Calculated properties

Ta2NbMoP4 in No. 25; PET-OMAD-S (machine-learned potential); incompressibility: 197 GPa
Pb3SeTe2 in No. 164; CHGNet 0.3.0 (machine-learned potential); incompressibility: 31 GPa
Si3As4 in No. 215; PET-OMat-S (machine-learned potential); incompressibility: 55 GPa
MnFePd6 in No. 225; PET-OMat-S (machine-learned potential); incompressibility: 153 GPa